LiThSb [I4/mmm] by r2SCAN → ρ_calc 7.66 g/cm^3, ΔE vs. competing phases 20 meV atom⁻¹, cohesive energy 4.16 eV atom⁻¹, N(EF) 0.50 per eV per atom
Rb2PbSnBr6 [Fm-3m] by r2SCAN+rVV10 → ρ_calc 4.12 g/cm^3, ΔE vs. competing phases 81 meV atom⁻¹, cohesive energy 3.03 eV atom⁻¹
Zn4TiSnO8 [Pmc2_1] by r2SCAN → ρ_calc 5.89 g/cm^3, ΔE vs. competing phases 29 meV atom⁻¹, cohesive energy 4.64 eV atom⁻¹
RbHClF [R3m] by r2SCAN → ρ_calc 2.15 g/cm^3, ΔE vs. competing phases 25 meV atom⁻¹
KW2O6 [Fd-3m] by r2SCAN → ρ_calc 6.14 g/cm^3, ΔE vs. competing phases 89 meV atom⁻¹, cohesive energy 6.05 eV atom⁻¹, N(EF) 0.52 per eV per atom
rock-salt ScAs by r2SCAN → ρ_calc 4.85 g/cm^3, ΔE vs. competing phases -410 meV atom⁻¹, N(EF) 0.11 per eV per atom
LiSr2CuH6 [Fm-3m] by r2SCAN+rVV10 → ρ_calc 3.93 g/cm^3, ΔE vs. competing phases 28 meV atom⁻¹, cohesive energy 2.87 eV atom⁻¹
Cs2Rb2MoO5 [C2] by r2SCAN → ρ_calc 4.67 g/cm^3, cohesive energy 4.24 eV atom⁻¹
ZnGe2S3 [P3m1] by r2SCAN+rVV10 → ρ_calc 4.09 g/cm^3, cohesive energy 3.58 eV atom⁻¹
Mg3In [Fm-3m] by r2SCAN → ρ_calc 3.52 g/cm^3, ΔE vs. competing phases 53 meV atom⁻¹, cohesive energy 1.94 eV atom⁻¹, N(EF) 0.36 per eV per atom
CaPtH3 [Pm-3m] by r2SCAN → ρ_calc 7.71 g/cm^3, ΔE vs. competing phases 37 meV atom⁻¹, cohesive energy 3.57 eV atom⁻¹, N(EF) 0.13 per eV per atom
Cs2ZrI2Cl4 [I4/mmm] by r2SCAN+rVV10 → ρ_calc 3.94 g/cm^3, ΔE vs. competing phases 15 meV atom⁻¹, cohesive energy 3.82 eV atom⁻¹